Simulation summary

With MS-B86bl, we obtain for A15 PtCr₃ (pressure: 4.5 GPa) a density of states within about 0.2 eV of the Fermi level of 1.417 states/eV per atom.
Calculations on Zr₆BSi₂ (P6̄2m) with HSE06 yield a density of states within about 0.2 eV of the Fermi level of 0.534 states/eV per atom.